- bare Ru(0001), ordered monolayer of the phosphonic acid C8H19O3P (R-PO(OH)2 → RPO3H* + ½ H2, R = octyl): optB88-vdW on rev-vdW-DF2 geometries (remark: not checked against measurements; a small difference, which magnifies errors) ΔE_rxn per additional molecule for a coverage change from 3.17 to 3.97 nm⁻² (exothermic if negative) -3.3 eV, ΔE_rxn per additional molecule for a coverage change from 3.97 to 4.54 nm⁻² (exothermic if negative) -3.4 eV
- pristine (111) face of Cu2O, ordered monolayer of the phosphonic acid C6H6F9O3P (R-PO(OH)2 → RPO3H* + H*, R = 1H,1H,2H,2H-perfluorohexyl, H* on a surface anion): r2SCAN+rVV10 on rev-vdW-DF2 geometries (remark: not checked against measurements; a non-stoichiometric surface may be more stable; a small difference, which magnifies errors; at one density or more, includes a rearrangement of the surface; at one density or more, a proton has passed between the heads, so the equation gives their average form) ΔE_rxn per additional molecule for a coverage change from 2.15 to 3.23 nm⁻² (exothermic if negative) -2.6 eV
- Cu (100), bare, inhibitor layer of (dimethylamino)trimethylsilane (bound by SiMe3(NMe2) → SiC5H14N* + ½ H2), 1.01 nm² cell: RPBE//r2SCAN+rVV10 (remark: r2SCAN+rVV10 missed its lab check on layers' densities and losses; its electronic state is in doubt; the full layer is unfavourable at 200 °C and 100 Pa) incremental reaction energy per molecule from 2 to 3 molecules per nm² 3.11 eV
- amorphous HfO2 with 6.7 OH per 100 Å² of surface, inhibitor layer of phenylphosphonic acid (bound by PhPO3H2 + OH* → PC6H5O3* + H* + H2O), 1.19 nm² cell: HSE06-D3(BJ)//r2SCAN+rVV10 (remark: r2SCAN+rVV10 missed its lab check on layers' densities and losses; one patch of a glass that a learned potential made; the first product reacted further) incremental reaction energy per molecule from 0 to 0.8 molecules per nm² -2.22 eV, incremental reaction energy per molecule from 0.8 to 1.7 molecules per nm² -2.04 eV, incremental reaction energy per molecule from 1.7 to 2.5 molecules per nm² -2.36 eV, incremental reaction energy per molecule from 2.5 to 3.3 molecules per nm² -1.18 eV, incremental reaction energy per molecule from 3.3 to 4.2 molecules per nm² -0.28 eV
- bare anatase TiO2(101), ordered monolayer of the sulfonic acid C4H10O3S (R-SO3H → RSO3* + H*, R = butyl, H* on a surface anion): optB88-vdW on rev-vdW-DF2 geometries (remark: not checked against measurements; a small difference, which magnifies errors) ΔE_rxn per additional molecule for a coverage change from 2.58 to 3.45 nm⁻² (exothermic if negative) -2.2 eV, ΔE_rxn per additional molecule for a coverage change from 3.45 to 5.17 nm⁻² (exothermic if negative) -1.3 eV
- Mo (110), bare, inhibitor layer of butanethiol (bound by BuSH → C4H9S* + ½ H2), 1.54 nm² cell: RPBE//r2SCAN+rVV10 (remark: r2SCAN+rVV10 missed its lab check on layers' densities and losses) incremental reaction energy per molecule from 0 to 0.7 molecules per nm² -1.73 eV, incremental reaction energy per molecule from 0.7 to 1.3 molecules per nm² -1.64 eV, incremental reaction energy per molecule from 1.3 to 2 molecules per nm² -1.62 eV, incremental reaction energy per molecule from 2 to 2.6 molecules per nm² -1.38 eV, incremental reaction energy per molecule from 2.6 to 3.3 molecules per nm² -1.33 eV, incremental reaction energy per molecule from 3.3 to 3.9 molecules per nm² -1.40 eV
- amorphous Al2O3 with 7.2 OH per 100 Å² of surface, inhibitor layer of 1,3-diisopropylimidazol-2-ylidene (bound by IiPr → IiPr*), 1.11 nm² cell: rev-vdW-DF2//r2SCAN+rVV10 (remark: r2SCAN+rVV10 missed its lab check on layers' densities and losses; one more molecule would fit; one patch of a glass that a learned potential made; the slab has a lower form) incremental reaction energy per molecule from 0 to 0.9 molecules per nm² -1.91 eV, incremental reaction energy per molecule from 0.9 to 1.8 molecules per nm² -0.50 eV
- bare monoclinic WO3(001), ordered monolayer of the carboxylic acid C5H10O2 (R-COOH → RCOO* + H*, R = butyl, H* on a surface anion): rev-vdW-DF2 (remark: not checked against measurements; a small difference, which magnifies errors; at one density or more, protons moved, so the layer isn't quite the equation's product) ΔE_rxn per additional molecule for a coverage change from 1.84 to 3.69 nm⁻² (exothermic if negative) -1.4 eV
- W (110), bare, inhibitor layer of hexamethyldisilazane (bound by SiMe3(NHSiMe3) → Si2C6H18N* + ½ H2), 1.48 nm² cell: rev-vdW-DF2//r2SCAN+rVV10 (remark: r2SCAN+rVV10 missed its lab check on layers' densities and losses; a molecule has in effect broken; its electronic state is in doubt) incremental reaction energy per molecule from 2 to 2.7 molecules per nm² 0.18 eV
- (0001) plane of low quartz (α-SiO2) with a silanol number of 9.7 OH/nm² (all geminal), ordered monolayer of the aminosilane C12H29NSi (O-H* + R-SiMe2(NMe2) → O-SiMe2R* + HNMe2, R = octyl): optB88-vdW on rev-vdW-DF2 geometries (remark: not checked against measurements; a small difference, which magnifies errors) ΔE_rxn per additional molecule for a coverage change from 1.95 to 2.44 nm⁻² (exothermic if negative) -1.3 eV, ΔE_rxn per additional molecule for a coverage change from 2.44 to 3.25 nm⁻² (exothermic if negative) -0.2 eV
- amorphous Si3N4 with surface densities of 4.3 NH2 and 4.3 NH per nm², inhibitor layer of 1,2,4-triazole (bound by triazole + NH2* → C2H2N3* + NH3), 1.16 nm² cell: HSE06-D3(BJ)//r2SCAN+rVV10 (remark: r2SCAN+rVV10 missed its lab check on layers' densities and losses; one patch of a glass that a learned potential made; the slab has a lower form; this layer may not form) incremental reaction energy per molecule from 0 to 0.9 molecules per nm² -0.56 eV, incremental reaction energy per molecule from 0.9 to 1.7 molecules per nm² -0.41 eV, incremental reaction energy per molecule from 1.7 to 2.6 molecules per nm² -0.12 eV, incremental reaction energy per molecule from 2.6 to 3.4 molecules per nm² 0.02 eV, incremental reaction energy per molecule from 3.4 to 4.3 molecules per nm² 0.18 eV
- Si(100)-(2×1) with one Si–NH2 and one Si–H per dimer and all Si–NH2 sites along the same edge of the row, inhibitor layer of butanethiol (bound by BuSH + NH2* → C4H9S* + NH3), 1.18 nm² cell: r2SCAN+rVV10 (remark: this method missed its lab check on layers' densities and losses; this layer may not form) incremental reaction energy per molecule from 0 to 0.8 molecules per nm² -0.64 eV, incremental reaction energy per molecule from 0.8 to 1.7 molecules per nm² -0.71 eV, incremental reaction energy per molecule from 1.7 to 2.5 molecules per nm² -0.50 eV, incremental reaction energy per molecule from 2.5 to 3.4 molecules per nm² -0.50 eV
- bare (111)-oriented gold surface, ordered monolayer of the thiol C7H8S (R-SH → RS* + ½ H2, R = benzyl): BEEF-vdW on rev-vdW-DF2 geometries (remark: not checked against measurements; without the metal adatoms that real thiolates bind; without the herringbone reconstruction; a small difference, which magnifies errors) ΔE_rxn per additional molecule for a coverage change from 3.43 to 3.92 nm⁻² (exothermic if negative) 0.0 eV, ΔE_rxn per additional molecule for a coverage change from 3.92 to 4.58 nm⁻² (exothermic if negative) -1.1 eV
- bare Pt(111), inhibitor layer of bis(dimethylamino)dimethylsilane (bound by SiMe2(NMe2)2 → SiC6H17N2* + ½ H2), 1.67 nm² cell: optB88-vdW//r2SCAN+rVV10 (remark: r2SCAN+rVV10 missed its lab check on layers' densities and losses; another form might fill its gaps) incremental reaction energy per molecule from 0.6 to 1.2 molecules per nm² -1.05 eV, incremental reaction energy per molecule from 1.2 to 1.8 molecules per nm² -0.52 eV
- bare C54-TiSi2(001), inhibitor layer of butanethiol (bound by BuSH → C4H9S* + H*), 1.57 nm² cell: r2SCAN+rVV10 (remark: this method missed its lab check on layers' densities and losses; the slab has a lower form) incremental reaction energy per molecule from 0 to 0.6 molecules per nm² -2.12 eV, incremental reaction energy per molecule from 0.6 to 1.3 molecules per nm² -2.22 eV, incremental reaction energy per molecule from 1.3 to 1.9 molecules per nm² -2.19 eV, incremental reaction energy per molecule from 1.9 to 2.6 molecules per nm² -2.01 eV, incremental reaction energy per molecule from 2.6 to 3.2 molecules per nm² -1.77 eV, incremental reaction energy per molecule from 3.2 to 3.8 molecules per nm² -1.86 eV